When Bi2IrAlO6 (P4/mmm) is calculated with vdW-DF-cx, the E_form is -1.5 eV per atom.
When hexagonal HfMoN2 (P-6m2) is calculated with DFT-PBE (remark: doubtful: it includes the strain energy of another functional's geometry), the E_form is -0.9 eV per atom.
As measured, ScN (Fm-3m) has a formation enthalpy of -284.5 kJ/mol, or -1.474 eV/atom (single crystal, 298 K). When rock-salt scandium nitride is calculated with DFT-PBE, the E_form is -1.9 eV per atom.
We ran DFT-PBE on cubic Ta6PtAl (Pm-3) and found that its E_form is -0.3 eV per atom.
When orthorhombic PbCdSSe (Pmm2) is calculated with DFT-PBEsol (remark: doubtful: it includes the strain energy of another functional's geometry), the E_form is -0.4 eV per atom.
We ran DFT-PBE on orthorhombic BaPbZr2O6 (Amm2) and found that its E_form is -2.9 eV per atom.
We ran DFT-PBEsol on monoclinic ordered HgTe0.25S0.25Se0.5 (Pm) and found that its E_form is -0.1 eV per atom.
When cubic manganese gallate (Fd-3m) is calculated with DFT-PBEsol (remark: doubtful: it includes the strain energy of another functional's geometry), the E_form is -1.8 eV per atom.
We ran PBE+D3(BJ) on rhombohedral ScSbSe2Te (R3m) and found that its E_form is -0.9 eV per atom.
When Co2PtNiSi4 (Pm) is calculated with SCAN (remark: doubtful: it includes the strain energy of another functional's geometry), the E_form is -0.6 eV per atom.
When trigonal TiTa5C6 (P-3m1) is calculated with DFT-r2SCAN, the E_form is -0.8 eV per atom.
When RbCoInF6 (Imma) is calculated with PBE+U, the E_form is -2.8 eV per atom.
When trigonal NbSn3S2Se6 (P3m1) is calculated with PBE+D3(BJ), the E_form is -0.5 eV per atom.
We ran DFT-r2SCAN on Cd6SeTe5 (P2/m) and found that its E_form is -0.4 eV per atom.
When orthorhombic lanthanum hafnate (Cmc21) is calculated with SevenNet-l3i5 (machine-learned potential), the E_form is -3.5 eV per atom.
We ran MACE-MPA-0 (machine-learned potential) on tetragonal Pb2SnTiO6 (P4mm) and found that its E_form is -2.0 eV per atom.
When monoclinic ordered Hf0.6Zr0.4N (C2/m) is calculated with AM05 (remark: doubtful: it includes the strain energy of another functional's geometry), the E_form is -2.1 eV per atom.
We ran DFT-r2SCAN on rhombohedral Mg4Zn3O7 (R-3m) (remark: doubtful: it includes the strain energy of another functional's geometry) and found that its E_form is -2.3 eV per atom.
We ran DFT-PBEsol on an isolated sheet of Cr3Se4 and found that its E_form is -0.3 eV per atom.
We ran DFT-PBEsol on monoclinic ordered LiGa0.5Al0.5O2 (Pc) and found that its E_form is -2.4 eV per atom.
We ran DFT-PBEsol on rhombohedral ordered Mg0.2Zn0.8Se0.6Te0.4 (R3m) and found that its E_form is -0.6 eV per atom.
When hexagonal Zr4AlN3 (P63/mmc) is calculated with PW91, the E_form is -1.6 eV per atom.
We ran DFT-PBE on monoclinic RuNi3Ge2Si2 (Pm) (remark: doubtful: it includes the strain energy of another functional's geometry) and found that its E_form is -0.4 eV per atom.
When tetragonal PbSn4Te5 (I4/mmm) is calculated with DFT-PBE, the E_form is -0.3 eV per atom.